First-principles data

DFT (r2SCAN) run on AlInPSb in R3m, #160 finished: density of states within about 0.2 eV of the Fermi level = 0.022 states/eV per atom
HSE06@PBE run on ordered GeSe0.5Te0.5 in P2_1/m, #11 finished: calculated smallest direct gap = 0.473 eV
PBE+D3(BJ) run on ordered WS1.5Se0.5 in Pm, #6, two-dimensional crystal, 2 ML finished: cleavage energy = 0.59 J/m²
PBE+D3(BJ) run on sulphur in C2, #5 finished: lattice constant a = 7.498 Å, lattice constant b = 4.326 Å, lattice constant c = 4.411 Å, density = 2.233 g/cm³, mean distance to the nearest neighbour = 2.077 Å, mean distance from S to its 2 nearest neighbours = 2.077 Å; vs expt.: S (S7): density 2.09 g/cm³